Simulation summary

- tetragonal ordered GaP0.5As0.5 (space group P-4m2), on the lattice of In2PAs: GFN1-xTB (tight binding) elastic stiffness c44 27.50 GPa, Poisson's ratio ν_H in the Hill approximation 0.151, polycrystalline longitudinal sound velocity 4.053 km s⁻¹, polycrystalline shear wave velocity 2.599 km s⁻¹, Debye temperature from elastic wave velocities 282.4 K